At the r2SCAN+rVV10 level, the Pd4Se(001) (P-42_1c)/CaWO4(001) (I4_1/a) interface shows a shortest nearest-neighbour distance across the interface of 2.16 Å and an interface dipole potential of 0.605 eV.
At the r2SCAN+rVV10 with HSE06 band edges level, C2/c SrAl4O7(110) on P63/mmc WSe2(0001) shows a hole barrier from the film into the substrate of -1.45 eV and an electron barrier from the substrate into the film of 2.73 eV.
According to r2SCAN+rVV10, the Sr3SiO(010) (Pnma)/SiC(100) (F-43m) interface has an interface separation energy of 2.73 J/m², a shortest nearest-neighbour distance across the interface of 1.63 Å and an interface dipole potential of -2.26 eV.
At the r2SCAN+rVV10 level, monoclinic BaB2S4 (Cc) shows a net magnetization of 0.00 μB/atom.
According to r2SCAN, a-Al0.8Si0.2O1.6 on 4H-SiC (remark: a learned potential made the glass) has an insulator density of 2.62 g/cm^3 and an insulator ε∞ of 2.45.
According to r2SCAN+rVV10, the TiN(100) (Fm-3m)/SrMg2N2(0001) (P-3m1) interface has a shortest nearest-neighbour distance across the interface of 1.99 Å and an interface dipole potential of 0.959 eV.
According to r2SCAN with HSE06 band edges, the PtGe/Ge(110) metal-semiconductor junction has an n-type Schottky barrier of 0.682 eV and a p-type Schottky barrier of -0.0293 eV.
According to r2SCAN+rVV10 with HSE06 band edges, BeO(11-20) (P6_3mc) deposited on SiO2(01-11) (P3_221) has a hole barrier from the film into the substrate of -0.440 eV and an electron barrier from the substrate into the film of 1.29 eV.
At the r2SCAN+rVV10 with HSE06 band edges level, the TeO2/HfS2 vdW heterojunction (remark: this method failed a lab check: barrier for holes) shows a hole barrier from the bottom layer into the top layer of -0.251 eV.
According to r2SCAN+rVV10 with HSE06 band edges, CuRhO2(01-12) (R-3m) deposited on TiO2(100) (P4_2/mnm) has a hole barrier from the film into the substrate of 1.61 eV and an electron barrier from the substrate into the film of 0.528 eV.
According to r2SCAN+rVV10 with HSE06 band edges, BaZnO2(10-10) (P3_121) deposited on BaZnOS(110) (Cmcm), lattice match 2 has a hole barrier from the film into the substrate of -1.23 eV and an electron barrier from the substrate into the film of -0.625 eV.
At the r2SCAN+rVV10 with HSE06 band edges level, an YP(100) (Fm-3m) contact to Bi2OS2(001) (P4/nmm) (remark: this method failed a lab check: a barrier's change between two metals on one substrate) shows a p-type Schottky barrier of 1.05 eV.
According to r2SCAN+rVV10 with HSE06 band edges, a Zr(10-10) (P6_3/mmc) contact to SrZn2As2(10-11) (P-3m1) (remark: this method failed a lab check: a barrier's change between two metals on one substrate) has an n-type Schottky barrier of 0.238 eV and a p-type Schottky barrier of 0.850 eV.
According to r2SCAN+rVV10 with HSE06 band edges, BeTe(100) (F-43m) deposited on BaGeO3(001) (P2_12_12_1) has a hole barrier from the film into the substrate of 3.92 eV and an electron barrier from the substrate into the film of 0.797 eV.
At the HSE06 level, monoclinic Be2Ge2AsP3 (C2) shows a theoretical smallest direct gap of 1.81 eV and a theoretical E_gap with SO coupling of 1.44 eV.
At the r2SCAN+rVV10 level, the BiTeBr/MoTe2 vdW heterojunction (remark: unreliable, as it has next to no gap) shows a binding energy per unit area of 12.8 meV Å⁻², a d_interlayer of 3.64 Å and an interface dipole energy of 0.0926 eV.
At the r2SCAN+rVV10 level, Fd-3m Si(110) on R-3m Ba3P2O8(0001) shows an interface separation energy of 0.226 J/m², a shortest nearest-neighbour distance across the interface of 3.55 Å and an interface dipole potential of 0.811 eV.
According to r2SCAN+rVV10, the LuTaO4(010) (P2/c)/MgTe(10-10) (P6_3mc) interface has an interface separation energy of 0.521 J/m², a shortest nearest-neighbour distance across the interface of 2.05 Å and an interface dipole potential of -0.935 eV.
According to r2SCAN, the (10-10) surface of Y5Pb3 (P63/mcm) has an electron work function of 4.39 eV.
At the r2SCAN+rVV10 with HSE06 band edges level, Si3N4(10-10) (P6_3/m) deposited on PbS(100) (Fm-3m) shows a hole barrier from the film into the substrate of -2.36 eV and an electron barrier from the substrate into the film of 2.98 eV.
According to r2SCAN+rVV10 with HSE06 band edges, a MoP(10-10) (P-6m2) contact to Sb2Se3(100) (Pnma) (remark: this method failed a lab check: a barrier's change between two metals on one substrate) has an n-type Schottky barrier of 0.314 eV and a p-type Schottky barrier of 1.03 eV.
At the r2SCAN with HSE06 band edges level, Be on amorphous ZrO2 (remark: a learned potential made the glass; doubtful) shows a p-type Schottky barrier of 4.20 eV.
At the r2SCAN+rVV10 level, the Al(110) (Fm-3m)/LaScO3(100) (Pnma) interface shows a shortest nearest-neighbour distance across the interface of 1.78 Å and an interface dipole potential of 1.14 eV.
According to r2SCAN+rVV10, the GaAs(110) (F-43m)/Mg2Si(111) (Fm-3m) interface has an interface separation energy of 0.662 J/m², a shortest nearest-neighbour distance across the interface of 2.53 Å and an interface dipole potential of 1.31 eV.
According to r2SCAN+rVV10 with HSE06 band edges, In2S3(001) (I4_1/amd) deposited on AgCl(100) (Fm-3m) has a hole barrier from the film into the substrate of -0.342 eV and an electron barrier from the substrate into the film of -0.769 eV.
At the r2SCAN+rVV10 level, Fm-3m PbSe(100) on Pnma Sr3GeO(010) shows an interface separation energy of 0.884 J/m², a shortest nearest-neighbour distance across the interface of 2.21 Å and an interface dipole potential of 1.33 eV.
At the r2SCAN+rVV10 level, the CsH(100) (Fm-3m)/Ge(100) (Fd-3m) interface shows an interface separation energy of 0.624 J/m², a shortest nearest-neighbour distance across the interface of 1.58 Å and an interface dipole potential of -1.58 eV.
At the r2SCAN+rVV10 level, Pm-3m YMg(110) on Pnma CsPbBr3(010), fit 2 (remark: this method failed a lab check: work of separation) shows an interface separation energy of 1.50 J/m².
According to HSE06 with spin–orbit coupling, the GaSb/Ga0.4375Al0.5625Sb heterojunction on Al0.3125Ga0.6875Sb(001) has an electron barrier from the first layer into the second layer of 0.410 eV, a hole barrier from the first layer into the second layer of 0.269 eV, a theoretical bandgap of the first layer of 0.557 eV and a theoretical bandgap of the second layer of 1.24 eV.
At the r2SCAN+rVV10 level, the Ni2Ge(001) (Pnma)/Sc2O2S(0001) (P6_3/mmc) interface (remark: this method failed a lab check: work of separation) shows an interface separation energy of 1.29 J/m².
At the r2SCAN+rVV10 level, P63/mmc Mg(0001) on P63/mcm Zr5Al3C(0001) shows an interface separation energy of 2.25 J/m², a shortest nearest-neighbour distance across the interface of 2.86 Å and a contact potential difference (CPD) of -0.362 eV.
At the r2SCAN+rVV10 level, the ScF3(110) (Pm-3m)/SiO2(100) (P4_12_12) interface shows a shortest nearest-neighbour distance across the interface of 1.63 Å.